At the DFT-r2SCAN level, an O atom (neighbours Zn at 1.90 Å (which has 4 O), Zn at 2.00 Å (4 O), Zn at 2.02 Å (5 O), Zn at 2.10 Å (4 O); 2.6 Å from the defect) at interstitial H (charge -1; as H on metal; nearest metals Zn at 1.7 Å, Zn at 1.7 Å, Zn at 2.4 Å, Zn at 2.5 Å and Zn at 3.0 Å) in amorphous InGaZnO4 (cooled at 270 K/ps) (remark: not checked against measurements; a learned potential made the glass; usually not the lowest form at this charge; without the cell's charged background, about 0.2 eV higher per unit of positive charge; with the core hole its sign may differ) shows an initial-state O 1s binding-energy shift (relative to its element's mean in the defect-free film) of -0.77 eV and an initial-state O 1s binding-energy shift (relative to the same atom without the defect) of -1.21 eV.